DFT results

* Ru(0001) (clean surface), reaction Hf(NEtMe)4 → C12H31HfN4* + H* (by C-H scission; Hf(NEtMe)4 = tetrakis(ethylmethylamido)hafnium) at a full inhibitor layer of trimethoxy(propyl)silane (bound by Si(nPr)(OMe)3 → SiC6H15O3* + ½ H2; 1.9 per nm²), 1.57 nm² cell: optB88-vdW//r2SCAN+rVV10 (remark: not checked against measurements; the inhibitors move aside, over an unknown barrier) reaction energy from the separated reactants to the adsorbed products -0.44 eV
* W(110) with its terrace covered by 0.9 Cl per nm², etch step *WO2Cl + *Cl → WO2Cl2(g) (the W is an adatom, and takes Cl from the terrace), 1.13 nm² cell: RPBE//r2SCAN+rVV10 (remark: not checked against measurements) ΔE to the separated products 3.17 eV, reaction energy with the products still adsorbed 1.01 eV, desorption energy of the volatile product 2.16 eV
* reaction NH₂* + O* → NH* + OH* on the Mo(111) surface: RPBE//rev-vdW-DF2 (remark: not checked against measurements) ΔE_rxn (species adsorbed separately) 0.37 eV
* reaction Ir(C2H4)(Cp)* → Ir(C2H4)* + (Cp)* on Ir(111): r2SCAN+rVV10//rev-vdW-DF2 (remark: this method puts whole depositions too far uphill) ΔE_rxn (species adsorbed separately) -0.41 eV
* CCHCHCHC* → CHCHCHC* + C* on the Si/Ti-terminated C54-TiSi₂(131) surface (a < b < c): rev-vdW-DF2 (remark: not checked against measurements; the surface itself rearranges) ΔE_rxn (species adsorbed separately) 0.32 eV
* bare TiN(100) surface, reaction MoCl5 → MoCl4* + Cl* at a full inhibitor layer of 1-hexyne (bound by BuCCH → C6H9* + ½ H2; 5.6 per nm²), 1.78 nm² cell: r2SCAN+rVV10 (remark: not checked against measurements; the inhibitors move aside, over an unknown barrier) reaction energy from the separated reactants to the adsorbed products -3.24 eV
* CH₃NH* → CH₃* + NH* on the Mo/N-terminated β-Mo₂N(001) surface: optB88-vdW//rev-vdW-DF2 (remark: not checked against measurements) ΔE_rxn (species adsorbed separately) -0.48 eV
* the reaction SiOH* → OH* + Si* on Si-terminated Mo3Si(110): rev-vdW-DF2 (remark: not checked against measurements) ΔE_rxn (species adsorbed separately) 0.01 eV
* a-SiO₂ with a surface OH coverage of 4.1 per nm², reaction O-H* + Si(nPr)(OMe)3 → O-Si(nPr)(OMe)2* + MeOH (Si(nPr)(OMe)3 = trimethoxy(propyl)silane), 1.45 nm² cell: ωB97M-V//r2SCAN+rVV10 (remark: not checked against measurements; one patch of a glass that a learned potential made; the slab has a lower form) reaction energy from the separated reactants to the adsorbed products -1.31 eV, ΔE_rxn (separated reactants → separated products) -0.91 eV, E_des of the gaseous product 0.39 eV
* amorphous Al2O3, reaction Al-O + HBr → Al-Br + H-O of one molecule with one Al-O bond, at one 1.72 Å bond picked for a low product, with the attacked Al bonded to 4 O, and the leaving O to 3 Al at angles of 127° and 148° to the bond: rev-vdW-DF2 on r2SCAN+rVV10 geometries (remark: the same calculation in r2SCAN+rVV10 missed its lab check on reaction energies; a learned potential made the glass; other bonds change too; the search is unsure in glasses with a metal; the molecule falls apart with no barrier; the attacked bond doesn't fully break) reaction energy ΔE referenced to the isolated molecule and the bare glass, negative if favorable 0.08 eV
* non-crystalline Si₃N₄ with 4.3 surface NH₂ and 4.3 surface NH per square nanometer, reaction OctPO3H2 → C8H18O3P* + H* (by O-H scission, opening one of the surface's Si-N bonds; OctPO3H2 = octylphosphonic acid), 2.33 nm² cell: optB88-vdW//r2SCAN+rVV10 (remark: not checked against measurements; its edge-sharing tetrahedra may be unusually reactive; one patch of a glass that a learned potential made; the slab has a lower form) reaction energy from the separated reactants to the adsorbed products -2.20 eV
* monoclinic ZrO₂ (-111) surface without adsorbates, etch step PF3(g) → F (on 1 Zr) + PF2 (on 1 O and 2 Zr) (PF3 breaking its P-F bond), 1.33 nm² cell: rev-vdW-DF2//r2SCAN+rVV10 (remark: not checked against measurements) energy of reaction (infinitely separated reactants to product) -1.26 eV
* reaction CH₃NC* + O* → CH₂NC* + OH* on the Cu(111) surface: RPBE//rev-vdW-DF2 (remark: not checked against measurements) ΔE_rxn (species adsorbed separately) 0.27 eV
* reaction Ni(EtCp)* → Ni* + (EtCp)* on Al/Ni-terminated NiAl(110): rev-vdW-DF2 (remark: this method puts whole depositions too far uphill) ΔE_rxn (species adsorbed separately) 1.46 eV
* surface step SiH₂OC(CH₃)(CHC(CH₃)(O))* → SiHOC(CH₃)(CHC(CH₃)(O))* + H* on the Co(0001) surface: RPBE//rev-vdW-DF2 (remark: not checked against measurements) ΔE_rxn (species adsorbed separately) -0.18 eV
* cleavage of chlorine from surface-bound MoO₂Cl₂, with MoO₂Cl and Cl both staying adsorbed, on tetragonal MoSi₂(112) terminated by silicon: RPBE//rev-vdW-DF2 (remark: this method puts whole depositions too far uphill; the surface itself rearranges) ΔE_rxn (species adsorbed separately) -1.35 eV
* CH₂* dissociation to CH* + H* on the CoAl(110) surface exposing both Al and Co: rev-vdW-DF2 (remark: not checked against measurements) ΔE_rxn (species adsorbed separately) -0.65 eV
* Si(111) whose top-layer Si atoms each carry one Cl, etch step Cl(g) → Cl (on the site's own Si), with the surface's Si-Si and Si-Si (the named bond) parted (the first reaction of Cl• near the Si-Si back bond of (*Si)2SiCl2; once the site has reacted with 1 Cl2), 1.15 nm² cell: rev-vdW-DF2//r2SCAN+rVV10 (remark: not checked against measurements; an adsorbed atom starts beneath the surface; includes the strain of a crowded layer; its electronic state is in doubt; without the halogen atom's spin-orbit coupling) product energy with respect to the separated reactants -2.65 eV
* reaction Rh(CH₂CHCH₂)₂* + O* → Rh(CH₂CHCH₂)(CH₂CHCH)* + OH* on the Rh(111) surface: r2SCAN+rVV10//rev-vdW-DF2 (remark: this method puts whole depositions too far uphill; the slab's lower magnetic state isn't used) ΔE_rxn (species adsorbed separately) -0.34 eV
* CH₂CCH* dissociation to CH₂CC* + H* over ε-TaN(10-11) with N termination: optB88-vdW//rev-vdW-DF2 (remark: not checked against measurements) ΔE_rxn (species adsorbed separately) -0.01 eV
* AlHF* → AlH* + F* on the Al-terminated Al₃Ti(110) surface: optB88-vdW//rev-vdW-DF2 (remark: this method puts whole depositions too far uphill) ΔE_rxn (species adsorbed separately) 0.44 eV
* CH₃C(CH)OH* → CH₃C(CH)O* + H* on the Al-terminated RuAl(100) surface: r2SCAN+rVV10//rev-vdW-DF2 (remark: not checked against measurements) ΔE_rxn (species adsorbed separately) -0.71 eV